{"compound": "Bi2Co2NbSc", "space_group": "Pmn21, orthorhombic", "system": "(001) slab, a half layer of Co termination above Co and NbBi and, on the other side, a half layer of Co termination above ScBi", "method": "DFT (r2SCAN)", "average surface energy [J/m2]": 1.66, "half the trace of the mean surface stress tensor (tensile positive) [N/m]": 0.5}
{"compound": "Se4Sn3", "space_group": "C2/m, monoclinic", "system": "(001) slab, a half layer of Sn termination above Se", "method": "r2SCAN+rVV10", "average surface energy [J/m2]": 0.36, "half the trace of the mean surface stress tensor (tensile positive) [N/m]": 0.4}
{"compound": "Al2SbY5", "space_group": "I4/mcm, tetragonal", "system": "(001) slab, Sb termination above 2 Y and, on the other side, 2 Y termination above YAl2", "method": "DFT (r2SCAN)", "average surface energy [J/m2]": 0.82, "half the trace of the mean surface stress tensor (tensile positive) [N/m]": 1.0}
{"compound": "Cu3O12PrRu4", "space_group": "Im-3, cubic", "system": "(100) slab, PrCu2O4 (out of PrCu3O4) termination above 2 O and, on the other side, Cu (out of PrCu3O4) termination above 2 O", "method": "DFT (r2SCAN)", "average surface energy [J/m2]": 1.59, "half the trace of the mean surface stress tensor (tensile positive) [N/m]": 0.6}
{"compound": "Se5V", "space_group": "Cmcm, orthorhombic", "system": "(001) slab, Se termination above Se and, on the other side, Se termination above VSe", "method": "r2SCAN+rVV10", "average surface energy [J/m2]": 0.42, "half the trace of the mean surface stress tensor (tensile positive) [N/m]": 0.9}
{"compound": "B4Ir3Sc", "space_group": "P63/m, hexagonal", "system": "(11-20) slab, Sc2B2 termination above B and, on the other side, B termination above Ir", "method": "DFT (r2SCAN)", "average surface energy [J/m2]": 2.59, "half the trace of the mean surface stress tensor (tensile positive) [N/m]": 2.6}
{"compound": "As4Cu6S12Zn3", "space_group": "R3, rhombohedral", "system": "(10-11) slab, AsS termination above As and, on the other side, S termination above Cu and Zn", "method": "DFT (r2SCAN)", "average surface energy [J/m2]": 0.61, "half the trace of the mean surface stress tensor (tensile positive) [N/m]": 0.8}
{"compound": "TiCuSi2", "space_group": "P4/nmm", "system": "(001) surface, ending in 2 Cu over Si and, on the other side, ending in Si over Ti", "method": "DFT (r2SCAN)", "average surface energy [J/m2]": 1.98, "half the trace of the mean surface stress tensor (tensile positive) [N/m]": 2.1}
{"compound": "GdAl22O34", "space_group": "P-1", "system": "(001) surface, ending in GdO2 over 2 Al and, on the other side, ending in 2 Al over 8 O", "method": "DFT (r2SCAN)", "average surface energy [J/m2]": 0.91, "half the trace of the mean surface stress tensor (tensile positive) [N/m]": 0.3}
{"compound": "CrGe2La6S14", "space_group": "P1, triclinic", "system": "(001) slab, S termination above S and La", "method": "DFT (r2SCAN)", "average surface energy [J/m2]": 0.59, "half the trace of the mean surface stress tensor (tensile positive) [N/m]": 1.1}
{"compound": "Ba3GaInSn2", "space_group": "Imm2, orthorhombic", "system": "(011) slab, Ba termination above Ba and Sn and, on the other side, Ba termination above Sn and In", "method": "DFT (r2SCAN)", "average surface energy [J/m2]": 0.72, "half the trace of the mean surface stress tensor (tensile positive) [N/m]": 0.3}
{"compound": "Al3CuPr", "space_group": "I4mm, tetragonal", "system": "(001) slab, Pr termination above Al and, on the other side, Cu termination above 2 Al", "method": "DFT (r2SCAN)", "average surface energy [J/m2]": 1.53, "half the trace of the mean surface stress tensor (tensile positive) [N/m]": 0.4}